compound, symmetry, method, result
Zn2Sn2SbP3, "C2, #5", r2SCAN+rVV10, Sb a-axis RMS displacement at 298 K 0.095 Å; root mean square displacement (RMSD) of Sb along the crystallographic b axis at 298 K 0.095 Å; u_rms of Sb along c at 298 K 0.097 Å; P a-axis RMS displacement at 298 K 0.093 Å; root mean square displacement (RMSD) of P along the crystallographic b axis at 298 K 0.094 Å; u_rms of P along c at 298 K 0.094 Å
Ag6CoF12, "P-1, #2", r2SCAN+U, Ag a-axis RMS displacement at 298 K 0.133 Å; root mean square displacement (RMSD) of Ag along the crystallographic b axis at 298 K 0.133 Å; u_rms of Ag along c at 298 K 0.133 Å; Co a-axis RMS displacement at 298 K 0.102 Å; root mean square displacement (RMSD) of Co along the crystallographic b axis at 298 K 0.103 Å; u_rms of Co along c at 298 K 0.101 Å
monoclinic Cu2SiS3, -, DFT-r2SCAN, Cu a-axis RMS displacement at 298 K 0.122 Å; root mean square displacement (RMSD) of Cu along the crystallographic b axis at 298 K 0.122 Å; u_rms of Cu along c at 298 K 0.113 Å; Si a-axis RMS displacement at 298 K 0.083 Å; root mean square displacement (RMSD) of Si along the crystallographic b axis at 298 K 0.081 Å; u_rms of Si along c at 298 K 0.082 Å
Sr2CaAl2P4, C2/m, DFT-r2SCAN, Sr a-axis RMS displacement at 298 K 0.104 Å; root mean square displacement (RMSD) of Sr along the crystallographic b axis at 298 K 0.103 Å; u_rms of Sr along c at 298 K 0.107 Å; Ca a-axis RMS displacement at 298 K 0.095 Å; root mean square displacement (RMSD) of Ca along the crystallographic b axis at 298 K 0.087 Å; u_rms of Ca along c at 298 K 0.092 Å
CuTaS3, "Pnma, #62", DFT-r2SCAN, Cu a-axis RMS displacement at 298 K 0.103 Å; root mean square displacement (RMSD) of Cu along the crystallographic b axis at 298 K 0.102 Å; u_rms of Cu along c at 298 K 0.097 Å; Ta a-axis RMS displacement at 298 K 0.092 Å; root mean square displacement (RMSD) of Ta along the crystallographic b axis at 298 K 0.072 Å; u_rms of Ta along c at 298 K 0.082 Å
RbNdTe4, "P4/nbm, #125", r2SCAN+rVV10, u_rms of Rb along c at 298 K 0.135 Å; root-mean-square displacement of rubidium perpendicular to the c axis at 298 K 0.166 Å; u_rms of Nd along c at 298 K 0.131 Å; root-mean-square displacement of neodymium perpendicular to the c axis at 298 K 0.101 Å; u_rms of Te along c at 298 K 0.136 Å; root-mean-square displacement of tellurium perpendicular to the c axis at 298 K 0.114 Å
YZnPO, R-3m, DFT-r2SCAN, u_rms of O along c at 298 K 0.074 Å; root-mean-square displacement of oxygen perpendicular to the c axis at 298 K 0.080 Å
TaFeSi, Pnma, DFT-r2SCAN, Ta a-axis RMS displacement at 298 K 0.055 Å; root mean square displacement (RMSD) of Ta along the crystallographic b axis at 298 K 0.058 Å; u_rms of Ta along c at 298 K 0.057 Å; Fe a-axis RMS displacement at 298 K 0.061 Å; root mean square displacement (RMSD) of Fe along the crystallographic b axis at 298 K 0.075 Å; u_rms of Fe along c at 298 K 0.058 Å
SrGaS3, "P-1, #2", DFT-r2SCAN, S a-axis RMS displacement at 298 K 0.130 Å; root mean square displacement (RMSD) of S along the crystallographic b axis at 298 K 0.120 Å; u_rms of S along c at 298 K 0.125 Å
Ca2GaRuO6, "P21/c, #14", DFT-r2SCAN, Ru a-axis RMS displacement at 298 K 0.052 Å; root mean square displacement (RMSD) of Ru along the crystallographic b axis at 298 K 0.051 Å; u_rms of Ru along c at 298 K 0.052 Å; O a-axis RMS displacement at 298 K 0.077 Å; root mean square displacement (RMSD) of O along the crystallographic b axis at 298 K 0.078 Å; u_rms of O along c at 298 K 0.078 Å
AgInZrS4, Imma, DFT-r2SCAN, Zr a-axis RMS displacement at 298 K 0.110 Å; root mean square displacement (RMSD) of Zr along the crystallographic b axis at 298 K 0.133 Å; u_rms of Zr along c at 298 K 0.127 Å; S a-axis RMS displacement at 298 K 0.104 Å; root mean square displacement (RMSD) of S along the crystallographic b axis at 298 K 0.103 Å; u_rms of S along c at 298 K 0.109 Å
Gd5As2O10I, "C2/m, #12", DFT-r2SCAN, O a-axis RMS displacement at 298 K 0.084 Å; root mean square displacement (RMSD) of O along the crystallographic b axis at 298 K 0.090 Å; u_rms of O along c at 298 K 0.101 Å; I a-axis RMS displacement at 298 K 0.098 Å; root mean square displacement (RMSD) of I along the crystallographic b axis at 298 K 0.093 Å; u_rms of I along c at 298 K 0.116 Å
BaSrMgSi2O7, P21, DFT-r2SCAN, Mg a-axis RMS displacement at 298 K 0.086 Å; root mean square displacement (RMSD) of Mg along the crystallographic b axis at 298 K 0.075 Å; u_rms of Mg along c at 298 K 0.075 Å; Si a-axis RMS displacement at 298 K 0.070 Å; root mean square displacement (RMSD) of Si along the crystallographic b axis at 298 K 0.072 Å; u_rms of Si along c at 298 K 0.071 Å
Ca3RuO6, "R-3, #148", DFT-r2SCAN, u_rms of Ca along c at 298 K 0.088 Å; root-mean-square displacement of calcium perpendicular to the c axis at 298 K 0.078 Å; u_rms of Ru along c at 298 K 0.069 Å; root-mean-square displacement of ruthenium perpendicular to the c axis at 298 K 0.062 Å; u_rms of O along c at 298 K 0.092 Å; root-mean-square displacement of oxygen perpendicular to the c axis at 298 K 0.084 Å
ZnRhF6, "P-31c, #163", DFT-r2SCAN, u_rms of Zn along c at 298 K 0.097 Å; root-mean-square displacement of zinc perpendicular to the c axis at 298 K 0.105 Å; u_rms of Rh along c at 298 K 0.080 Å; root-mean-square displacement of rhodium perpendicular to the c axis at 298 K 0.087 Å; u_rms of F along c at 298 K 0.120 Å; root-mean-square displacement of fluorine perpendicular to the c axis at 298 K 0.117 Å
T′-La2CuO4, -, DFT-r2SCAN, u_rms of La along c at 298 K 0.066 Å; root-mean-square displacement of lanthanum perpendicular to the c axis at 298 K 0.066 Å; u_rms of Cu along c at 298 K 0.079 Å; root-mean-square displacement of copper perpendicular to the c axis at 298 K 0.066 Å; u_rms of O along c at 298 K 0.096 Å; root-mean-square displacement of oxygen perpendicular to the c axis at 298 K 0.081 Å
BaZn2Sn2O7, "I4/mmm, #139", DFT-r2SCAN, u_rms of Ba along c at 298 K 0.093 Å; root-mean-square displacement of barium perpendicular to the c axis at 298 K 0.075 Å; u_rms of Zn along c at 298 K 0.103 Å; root-mean-square displacement of zinc perpendicular to the c axis at 298 K 0.070 Å; u_rms of Sn along c at 298 K 0.052 Å; root-mean-square displacement of tin perpendicular to the c axis at 298 K 0.058 Å
K2SrZn2O4, "C2/m, #12", DFT-r2SCAN, K a-axis RMS displacement at 298 K 0.110 Å; root mean square displacement (RMSD) of K along the crystallographic b axis at 298 K 0.118 Å; u_rms of K along c at 298 K 0.126 Å; Sr a-axis RMS displacement at 298 K 0.100 Å; root mean square displacement (RMSD) of Sr along the crystallographic b axis at 298 K 0.075 Å; u_rms of Sr along c at 298 K 0.088 Å
MgSb2S4, "C2/m, #12", r2SCAN+rVV10, S a-axis RMS displacement at 298 K 0.120 Å; root mean square displacement (RMSD) of S along the crystallographic b axis at 298 K 0.103 Å; u_rms of S along c at 298 K 0.116 Å
SrPtSbO6, P312, DFT-r2SCAN, u_rms of Sr along c at 298 K 0.080 Å; root-mean-square displacement of strontium perpendicular to the c axis at 298 K 0.096 Å; u_rms of Pt along c at 298 K 0.078 Å; root-mean-square displacement of platinum perpendicular to the c axis at 298 K 0.065 Å; u_rms of Sb along c at 298 K 0.084 Å; root-mean-square displacement of antimony perpendicular to the c axis at 298 K 0.069 Å
Ca4ZnO5, "I4, #79", DFT-r2SCAN, u_rms of Ca along c at 298 K 0.074 Å; root-mean-square displacement of calcium perpendicular to the c axis at 298 K 0.071 Å; u_rms of Zn along c at 298 K 0.090 Å; root-mean-square displacement of zinc perpendicular to the c axis at 298 K 0.114 Å; u_rms of O along c at 298 K 0.083 Å; root-mean-square displacement of oxygen perpendicular to the c axis at 298 K 0.085 Å
Sr2MnPdO6, R-3, r2SCAN+U, u_rms of Sr along c at 298 K 0.077 Å; root-mean-square displacement of strontium perpendicular to the c axis at 298 K 0.077 Å; u_rms of Mn along c at 298 K 0.056 Å; root-mean-square displacement of manganese perpendicular to the c axis at 298 K 0.057 Å; u_rms of Pd along c at 298 K 0.050 Å; root-mean-square displacement of palladium perpendicular to the c axis at 298 K 0.049 Å
CrSnF4, "C2/c, #15", r2SCAN+U, Cr a-axis RMS displacement at 298 K 0.118 Å; root mean square displacement (RMSD) of Cr along the crystallographic b axis at 298 K 0.102 Å; u_rms of Cr along c at 298 K 0.091 Å; Sn a-axis RMS displacement at 298 K 0.147 Å; root mean square displacement (RMSD) of Sn along the crystallographic b axis at 298 K 0.105 Å; u_rms of Sn along c at 298 K 0.119 Å
Nb2FeNiSn2, I-42d, DFT-r2SCAN, u_rms of Sn along c at 298 K 0.063 Å; root-mean-square displacement of tin perpendicular to the c axis at 298 K 0.063 Å
Ag2CdSiSe2S2, Fmm2, DFT-r2SCAN, S a-axis RMS displacement at 298 K 0.116 Å; root mean square displacement (RMSD) of S along the crystallographic b axis at 298 K 0.145 Å; u_rms of S along c at 298 K 0.130 Å
colquiriite-type LiSrAlF6, -, DFT-r2SCAN, u_rms of F along c at 298 K 0.133 Å; root-mean-square displacement of fluorine perpendicular to the c axis at 298 K 0.125 Å
BaSr2AlO4F, I4/mcm, DFT-r2SCAN, u_rms of O along c at 298 K 0.082 Å; root-mean-square displacement of oxygen perpendicular to the c axis at 298 K 0.096 Å; u_rms of F along c at 298 K 0.100 Å; root-mean-square displacement of fluorine perpendicular to the c axis at 298 K 0.090 Å
Ba2SrCaTe4, "P2/m, #10", r2SCAN+rVV10, Ba a-axis RMS displacement at 298 K 0.110 Å; root mean square displacement (RMSD) of Ba along the crystallographic b axis at 298 K 0.108 Å; u_rms of Ba along c at 298 K 0.113 Å; Sr a-axis RMS displacement at 298 K 0.112 Å; root mean square displacement (RMSD) of Sr along the crystallographic b axis at 298 K 0.108 Å; u_rms of Sr along c at 298 K 0.108 Å
LaZnAsO, "R-3m, #166", DFT-r2SCAN, u_rms of O along c at 298 K 0.083 Å; root-mean-square displacement of oxygen perpendicular to the c axis at 298 K 0.088 Å
RbMn2Cl5, "Cmcm, #63", r2SCAN+U+rVV10, Cl a-axis RMS displacement at 298 K 0.145 Å; root mean square displacement (RMSD) of Cl along the crystallographic b axis at 298 K 0.129 Å; u_rms of Cl along c at 298 K 0.134 Å
Ca3Al3TaSi2O14, "P321, #150", DFT-r2SCAN, u_rms of Si along c at 298 K 0.069 Å; root-mean-square displacement of silicon perpendicular to the c axis at 298 K 0.074 Å; u_rms of O along c at 298 K 0.085 Å; root-mean-square displacement of oxygen perpendicular to the c axis at 298 K 0.097 Å
Y2Co(SO4)2(TeO3)2, "P-1, #2", r2SCAN+U, Te a-axis RMS displacement at 298 K 0.080 Å; root mean square displacement (RMSD) of Te along the crystallographic b axis at 298 K 0.086 Å; u_rms of Te along c at 298 K 0.085 Å; S a-axis RMS displacement at 298 K 0.097 Å; root mean square displacement (RMSD) of S along the crystallographic b axis at 298 K 0.080 Å; u_rms of S along c at 298 K 0.081 Å